Computed values

When MgScY2 [#99] is calculated with r2SCAN, the theoretical electronic band gap is 0.0 eV.
We ran GW (G0W0@PBEsol) on CsRb2TaSe4 [I-42m] and found that its theoretical electronic band gap is 3.7 eV.